At the r2SCAN level, Ra$_{2}$AsPH$_{2}$ (space group No. 6) shows an energy of mixing ΔE$_{mix}$ (reference states: RaAsH and RaPH, both in space group R3m) of 2.360 meV per atom.
According to HSE06, Ra$_{4}$As$_{3}$PH$_{4}$ (space group No. 160) (remark: doubtful: it includes the strain energy of another functional's geometry) has an energy of mixing ΔE$_{mix}$ (reference states: RaAsH and RaPH, both in space group R3m) of 1.933 meV per atom.
At the r2SCAN+D3(BJ) level, Ra$_{4}$AsP$_{3}$H$_{4}$ (space group No. 160) (remark: doubtful: it includes the strain energy of another functional's geometry) shows an energy of mixing ΔE$_{mix}$ (reference states: RaAsH and RaPH, both in space group R3m) of 1.804 meV per atom.